First-principles data

* NiPS4 in P42/mcm: r2SCAN meta-GGA cell volume per atom 28.3 Å³ per atom